- Hf4W in I4/m: rev-vdW-DF2 (remark: doubtful: it includes the strain energy of another functional's geometry) formation energy 0.1 eV/atom
- Ga4TeSe2S in Pm: r2SCAN+D3(BJ) formation energy -0.6 eV/atom
- CsRbLi2ZrSe4 in P2: r2SCAN+D3(BJ) formation energy -1.5 eV/atom
- HgScAu2Si2 in P-6m2: vdW-DF-cx formation energy -0.4 eV/atom
- Hg2Mg3ZnS6 in Cm: hybrid DFT (HSE06) formation energy -1.0 eV/atom
- Cs2SiAs2 in Ibam: DFT (r2SCAN) formation energy -0.6 eV/atom
- HfZr3GeSi in C2: rev-vdW-DF2 formation energy -0.7 eV/atom
- Hg2SnSiSb4 in I-4: DFT (r2SCAN) formation energy 0.1 eV/atom
- SiO2 in P1: DFT (LDA) (remark: doubtful: it includes the strain energy of another functional's geometry) formation energy -3.0 eV/atom [measured: SiO2 (phase not stated): formation enthalpy -217.7 kcal/mol (298 K, crystalline)]
- NaCaScF6 in P3: PET-MAD-S 1.6 (machine-learned potential) formation energy -4.0 eV/atom
- Zr3As4 in I-43d: PET-OMAD-S (machine-learned potential) formation energy -1.0 eV/atom
- TiTaRu2 in Cmcm: hybrid DFT (HSE06) formation energy -0.7 eV/atom
- ZnTiIrGa in F-43m: SevenNet-l3i5 (machine-learned potential) formation energy -0.5 eV/atom
- SrGeF6 in Fm-3m: WC formation energy -3.1 eV/atom
- Ca2AuIn3 in Cm: hybrid DFT (HSE06) (remark: doubtful: it includes the strain energy of another functional's geometry) formation energy -0.6 eV/atom
- MnSeF in P3m1: DFT (LDA) (remark: doubtful: it includes the strain energy of another functional's geometry) formation energy -1.1 eV/atom
- In2AlGa2P4As in Cm: DFT (LDA) (remark: doubtful: it includes the strain energy of another functional's geometry) formation energy -0.3 eV/atom
- CdHg3Zn2Se6 in P3m1: PET-MAD-S 1.6 (machine-learned potential) formation energy -0.5 eV/atom
- Ba2Y2Ag2SeS5 in Cm: DFT (r2SCAN) formation energy -1.9 eV/atom
- TaCu5 in P-62m: PET-MAD-S 1.6 (machine-learned potential) formation energy 0.1 eV/atom
- CsScGeBr3Cl3 in P1: LAK (remark: doubtful: it includes the strain energy of another functional's geometry) formation energy -1.8 eV/atom
- LiYTe2 in P-3m1: DFT-PBEsol formation energy -1.3 eV/atom
- defect chalcopyrite ZnAl2Te4: DFT-PBEsol formation energy -0.4 eV/atom
- Sc4Mo4Sn3Ge in I4mm: AM05 (remark: doubtful: it includes the strain energy of another functional's geometry) formation energy -0.3 eV/atom
- BaSbAsO6 in P312: DFT-PBEsol formation energy -1.9 eV/atom
- SrCuZn in P4/nmm: DFT-PBEsol formation energy -0.1 eV/atom
- TiReS2Te2 in P3m1: r2SCAN+D3(BJ) formation energy -0.6 eV/atom
- Fe5Al3 in Im-3m: DFT (LDA) formation energy -0.4 eV/atom
- Rb3Na3As2 in R-3m: DFT-PBEsol formation energy -0.3 eV/atom
- TaNbGaB in Cm: optB88-vdW (remark: doubtful: it includes the strain energy of another functional's geometry) formation energy -0.4 eV/atom
- Mn2F3I in Cm: r2SCAN+D3(BJ) (remark: not the ground state) formation energy -2.2 eV/atom
- Ba2Ag5LaSe5S in Cm: DFT (r2SCAN) formation energy -1.2 eV/atom